{"formula": "wurtzite aluminium nitride", "case": "vacancy-B pair (V_N–B_Al), charge 0, spin 1/2, about Cs symmetry, nucleus: Al with 4 N at 1.88 to 1.94 Å, 3.01 Å from the atom with the most spin", "xc": "DD-PBE0 on HSE06 geometries", "quadrupole coupling constant CQ(²⁷Al) [MHz]": 3.10, "site spin magnetisation (Voronoi-cell integration) [electrons]": 0.009}
{"formula": "corundum (aluminum(III) oxide)", "case": "Ir atom occupying an Al lattice site (Ir_Al), charge -2, spin 1, about C3 symmetry, nucleus: Al with 6 O at 1.78 to 2.00 Å, 3.63 Å from the atom with the most spin, mean of 3 alike", "xc": "DD-PBE0 on HSE06 geometries", "remark": "this charge is never the stable one", "quadrupole coupling constant CQ(²⁷Al) [MHz]": -6.87, "site spin magnetisation (Voronoi-cell integration) [electrons]": 0.002}